First-principles data

formula	space group	method	remark	result
Cr2PmCsO8	#164	DFT (r2SCAN)	4f levels left out	calculated least direct gap 2.98 eV
Cr2Ba3O6	#167	hybrid DFT (HSE06)	-	calculated least direct gap 4.05 eV
AlC3NS2Cl5	#2	hybrid DFT (HSE06)	-	calculated least direct gap 1.41 eV; calculated band gap with spin-orbit coupling 1.41 eV
PtCuTlCl6	#149	hybrid DFT (HSE06)	-	calculated least direct gap 1.08 eV; calculated band gap with spin-orbit coupling 1.08 eV; calculated least direct gap with spin-orbit coupling 1.10 eV
NaCr3Se3	P63/m	hybrid DFT (HSE06)	-	calculated least direct gap 1.54 eV
Mo2InCsO8	#164	DFT (r2SCAN)	-	calculated least direct gap 4.67 eV
BiTlCl4	#15	hybrid DFT (HSE06)	-	calculated least direct gap 4.26 eV; calculated band gap with spin-orbit coupling 3.22 eV; calculated least direct gap with spin-orbit coupling 3.42 eV
CrPO4F	#2	hybrid DFT (HSE06)	-	calculated least direct gap 1.52 eV
SnAs2O4	#14	hybrid DFT (HSE06)	-	calculated least direct gap 3.46 eV; calculated band gap with spin-orbit coupling 3.45 eV; calculated least direct gap with spin-orbit coupling 3.45 eV
PuLi3Cl8	#166	hybrid DFT (HSE06)	-	calculated least direct gap 1.12 eV
PbGeP2O8	#15	hybrid DFT (HSE06)	-	calculated least direct gap 5.89 eV; calculated band gap with spin-orbit coupling 5.42 eV; calculated least direct gap with spin-orbit coupling 5.42 eV
calcium pyroborate (Ca2B2O5)	#2	hybrid DFT (HSE06)	-	calculated least direct gap 6.80 eV; calculated band gap with spin-orbit coupling 6.52 eV
C14H18Cu2N2O14	#2	hybrid DFT (HSE06)	-	calculated least direct gap 3.73 eV
PuCsSF2	#63	hybrid DFT (HSE06)	-	calculated least direct gap 1.04 eV
C24H14O	#4	hybrid DFT (HSE06)	-	calculated least direct gap 2.68 eV; calculated band gap with spin-orbit coupling 2.65 eV
SrLaFeSnO6	Pc	hybrid DFT (HSE06)	-	calculated least direct gap 3.81 eV; calculated band gap with spin-orbit coupling 3.79 eV